Simulation summary

Compound & Symmetry & Theory & Volume [Å³ per atom] \\
\hline
Pt4Sc6Li3Sb7 & R3 & HSE06 hybrid DFT & 21.8 \\
MgPd6BBi & F-43m & r2SCAN meta-GGA & 15.5 \\